First-principles data

Sc2HfSiO7 (space group No. 8)
functional: MACE-MPA-0+D3(BJ) (machine-learned potential)
average volume per atom: 13.1 Å³/atom